At the r²SCAN ΔSCF on r²SCAN+rVV10 geometries level, a C atom (in a molecule with no bond to the surface; bonded to 2 H, C and As; one of 3 alike) of intact adsorbed AsEt3 on SiO$_2$(101) (α-cristobalite, single SiOH: 4.9 nm⁻²) (coverage 0.61 × 10¹⁴ cm⁻²) (remark: its lab check passed, but had no case like this) shows a core-level C 1s binding energy (from the vacuum level of the adsorbate-free surface, calibrated to one measured line) of 289.97 eV.